Computed values

Formula, Case, Method, Remark, E_ad (negative values indicate attraction to the surface) [eV]
acetylacetone (enol) adsorbed on bare β-Si3N4(0001), "coverage 0.67 per nm², intact", RPA@PBEsol//r²SCAN+rVV10, "not checked against measurements; the surface is metastable, as it has a lower form; at best metastable, as a reacted form is lower in r2SCAN+rVV10", -3.72